Calculated properties

Calculations on Se(S)^0 in MoVS2Se2 in P-6m2 (supercell size: 24 atoms, reference: pure elements) with DFT-r2SCAN (remark: doubtful: it includes the strain energy of another functional's geometry) yield a defect formation energy of 0.30 eV. With DFT-PBEsol, we obtain for V(Pt)^0 (5-fold site) in Y2CrPt3Si4 in P-4m2 (supercell size: 30 atoms, reference: pure elements) a defect formation energy of 2.78 eV.